Computed values

- InGaZnO₄ in a low-density amorphous state at 5.53 g/cm³, O atom (bonded to 1 In, 1 Ga and 1 Zn; 2.89 Å from the defect) at interstitial H (charge -1; as H on metal; nearest metals Zn at 1.7 Å, In at 1.9 Å, Ga at 3.1 Å, Ga at 3.4 Å and Zn at 3.4 Å): r2SCAN (remark: not checked against measurements; a learned potential made the glass; usually not the lowest form at this charge; without the cell's charged background, about 0.2 eV higher per unit of positive charge; with the core hole its sign may differ) initial-state O 1s core-level binding energy shift relative to the O average in the defect-free film -0.10 eV, initial-state O 1s core-level binding energy shift relative to the same atom in the defect-free structure -0.38 eV